Q: What does r2SCAN+rVV10 give for the etch step (*O)3SiF + CH2F2(g) → (*O)2SiF2 + *OCH2F (CH2F2 breaking the Si-O back bond) on amorphous SiO2 with a surface OH concentration of 4.1 × 10¹⁴ cm⁻² (Si center, neighbors before reaction F (1.58 Å), O (1.60 Å), O (1.61 Å) and O (1.63 Å), scission of the 1.63 Å bond, 1.45 nm² cell) (remark: one patch of a glass that a learned potential made; one site of one small amorphous model; the reference surface relaxed to a lower form; the surface is metastable, as it has a lower form)?
A: The zero-point vibrational energy (ZPVE) correction to the barrier height from the adsorbed state is -0.07 eV, the zero-point energy correction to the TS energy with respect to the isolated reactants is -0.05 eV, the ZPE correction to the reactant adsorption energy is 0.03 eV and the zero-point energy correction to the reaction energy relative to the separated reactants is 0.02 eV.

Task: estimate the r2SCAN+rVV10 result for the reaction H2O(g) → OH* + H* (dissociative adsorption; OH goes to the Si adatom and H to the Si rest atom) at an adatom and the nearest rest atom (bare Si and bare Si) on clean Si(111)-2×2 with adatoms (simulation box cross-sectional area: 1.54 nm2).
Answer: ZPE contribution to Ea (from the adsorbed state) -0.12 eV, ZPE correction to the TS energy (relative to separated reactants) -0.04 eV, zero-point energy correction to the adsorption energy before reaction 0.07 eV and zero-point correction to the reaction energy (from the separated reactants to the product) 0.02 eV